Calculated properties

PET-OMat-S (machine-learned potential) run on TaScCd (Fmm2) finished: V/N = 20.4 Å³/atom
PBEsol run on Y2InAlN4 (Pm), neutral O interstitial, 32-atom cell, from the pure elements finished: defect formation energy = -1.88 eV
rev-vdW-DF2 run on PdSn, (110) film, about 10 Å thick finished: electron work function = 4.46 eV
EAM (force field) run on Al2Pd4Mg3 (P-3m1) finished: V/N = 17.5 Å³/atom
r²SCAN+SOC run on Ag4Pd2Ca (I4/mmm), neutral silver-on-palladium antisite defect, 28-atom cell, from the pure elements (remark: doubtful: it includes the strain energy of another functional's geometry) finished: defect formation energy = 0.29 eV
HSE06 run on SrBaSbI (R3m) finished: formation energy per atom = -1.58 eV per atom
HSE06 run on CdMgTeSe (Cc) finished: orientationally averaged effective hole mass (harmonic average) = 0.395 m_0, GH = 15.41 GPa, E_VRH = 41.32 GPa, enthalpy of mixing ΔH_mix from the I-42d end members MgCdSe2 and MgCdTe2 = 9.043 meV atom⁻¹, polycrystalline Poisson's ratio ν (Hill average) = 0.341, longitudinal sound speed in the polycrystalline material = 3.720 km/s
PBEsol run on WAs2 (tungsten diarsenide) (C2/m) finished: V/N = 16.7 Å³/atom